trigonal niobium monosulfide (NbS) [P3m1]
functional: vdW-DF3-opt2
density of states within about 0.4 eV of the Fermi level: 0.608 states/eV per atom

hexagonal La$_5$Sn$_3$O [P6$_3$/mcm], substitutional C on the O site ($\mathrm{C_{O}}$), 1 in 4
functional: PBEsol
density of states within about 0.4 eV of the Fermi level: 0.753 states/eV per atom

triclinic Nb$_2$W$_2$S$_5$Se$_3$ [P1]
functional: r²SCAN-L
density of states within about 0.4 eV of the Fermi level: 0.384 states/eV per atom

hexagonal niobium diselenide (NbSe$_2$) [P6$_3$/mmc], substitutional Zn on the Nb site ($\mathrm{Zn_{Nb}}$) (site 1 of 2), 1 in 12
functional: GFN1-xTB (tight binding)
remark: doubtful: it relaxed to a cell whose proportions differ from the given one's by over 8%
density of states within about 0.4 eV of the Fermi level: 1.041 states/eV per atom

trigonal Ti$_3$TaNb$_2$Ru$_6$ [P$\bar{3}$m1], neutral missing Ru atom ($\mathrm{v_{Ru}}$) (next to 4 Nb and 4 Ti), 36-atom cell
functional: HSE12s
density of states within about 0.4 eV of the Fermi level: 0.415 states/eV per atom

orthorhombic SrLaSi$_3$ [Cmcm], neutral missing Si atom ($\mathrm{v_{Si}}$) (site 2 of 3), 30-atom cell
functional: PBEsol
density of states within about 0.4 eV of the Fermi level: 0.475 states/eV per atom

tetragonal Sr$_5$Ge$_3$ [I4/mcm], substitutional In on the Ge site ($\mathrm{In_{Ge}}$) (8-fold site), 1 in 12
functional: rev-vdW-DF2
density of states within about 0.4 eV of the Fermi level: 0.638 states/eV per atom

orthorhombic Pt$_{13}$Ni$_3$ [Amm2], neutral missing Ni atom ($\mathrm{v_{Ni}}$) (next to 1 Ni and 11 Pt), 32-atom cell
functional: PBEsol
density of states within about 0.4 eV of the Fermi level: 1.492 states/eV per atom
spin polarisation near the Fermi level: -18.11 %
net spin moment of the cell: 8.568 μB
largest spin moment on one atom: 0.858 μB